Computed values

SrCaVTaO6 in Pmmm, #47 was studied in LDA (remark: doubtful: it includes the strain energy of another functional's geometry), where its formation energy per atom equals -3.3 eV per atom.
ScCuSi in P-62m, #189 was studied in PBE, where its formation energy per atom equals -0.7 eV per atom.
Within PBE, tetragonal zircon BiVO4 in I41/amd is found to have a formation energy per atom of -2.0 eV per atom.
Within PBE, YInN2 in P4/mmm (remark: doubtful: it includes the strain energy of another functional's geometry) is found to have a formation energy per atom of -0.7 eV per atom.